{"compound": "Hf4Pd5In", "space_group": "P4/mmm", "method": "HSE06", "volume [Å³ per atom]": 18.3}